Computed values

nitrogen substituting for oxygen in amorphous indium gallium oxide with In:Ga = 2:1 (relative to half a molecule each of N2 and O2, electron chemical potential at the CBM, O site with original nearest neighbours Ga at 1.86, 1.94 Å and In at 2.26 Å) was studied in DD-PBE0 (remark: a learned potential made the glass; not checked against measurements, and a related check on crystals missed; a single hole may be bound too weakly; one site in one model), where its formation energy (charge 0) equals 4.78 eV.

the MoO2(C2H5)Cl/Mo(110) adsorption system was studied in optB88-vdW//rev-vdW-DF2 (remark: the same calculation in rev-vdW-DF2 missed its lab check), where its formation energy (against Mo(s), CH4(g), HCl(g), H2O(g) and H2(g)) equals -3.21 eV.

Within PBEsol ΔSCF on r2SCAN+rVV10 geometries, a surface Si atom (bonded to H and 2 Si, and to Al of the adsorbate; 0.2 Å above the adsorbate-free surface's top heavy atom) beside reacted AlHMe2 (inserted into a surface Si-Si bond) on Si(100)-(2×1), with one H on each dimer atom (coverage 0.85 per nm²) (remark: its lab check passed, but had no case like this; other products may be lower) is found to have a core-level Si 2p3/2 binding energy (from the vacuum level of the adsorbate-free surface, calibrated to one measured line) of 103.75 eV and a core-level Si 2p3/2 binding-energy shift (relative to the substrate's own line) of -0.24 eV.

Within harmonic transition-state theory on rev-vdW-DF2, cyclo[C(CH2CH3)(SiCl)CHCHCHCH]* → EtCp* + SiCl* on Si-terminated NiSi2(111) (remark: this method missed its lab check on barriers; no saddle, as the path falls straight to the products) is found to have a log10 of the forward rate constant in s⁻¹ (200 °C) of 9.8, a log10 of the forward rate constant in s⁻¹ (300 °C) of 10.5, a log10 of the forward rate constant in s⁻¹ (400 °C) of 11.0 and a log10 of the backward rate constant in s⁻¹ (300 °C, per site at unit coverages) of 10.2.

Within HSE06 ΔSCF on r2SCAN+rVV10 geometries, a C atom (bonded to H, O and C, and to O of the surface) of intact adsorbed butanal on amorphous HfO2 with 6.7 OH per nm² (coverage 0.84 per nm²) (remark: not checked against measurements; one small patch, and a learned potential made the glass; a bond of the surface opens) is found to have a core-level C 1s binding-energy shift (relative to C bonded to H, O and C in gaseous butanal) of -1.35 eV.

Within DFT-r2SCAN, O vacancy in amorphous In–Ga–Zn–O with a cation ratio In:Ga:Zn of 4:2:3 (independent structural model 5 with 168 atoms) (remark: a learned potential made the glass; not checked against measurements) is found to have a mean energy over all O sites, relative to the most stable form found (charge +2, each only locally relaxed) of 1.62 eV and a standard deviation of the energy over all O sites (charge +2, each only locally relaxed) of 0.82 eV.

Within DFT-r2SCAN, an N vacancy in a stack of amorphous Al2O3 sandwiched between TaN(001) electrodes (4.4 Å deep in the electrode from interface 1, site with 6 Ta nearest neighbours, areal density 8.0×10¹³ cm⁻²) (remark: one site in one model) is found to have a shortest distance across the vacancy, Ta-Ta of 2.84 Å.

CNMe adsorbed on bare Cu(111) (molecular adsorption, coverage 1.14 nm⁻²) was studied in vdW-DF2 (remark: the same calculation in r2SCAN+rVV10 missed its lab check), where its adsorption energy (negative if bound) equals -0.69 eV.